First-principles data

Q: What does r2SCAN give for Ti at the Σ5 (210)[001] symmetric tilt grain boundary in bcc W (substituting on the most compressed W site, one solute atom per 0.90 nm²) (remark: this method missed its lab check)?
A: The energy of the segregated solute minus that of the solute on a substitutional site in bulk W is 0.22 eV.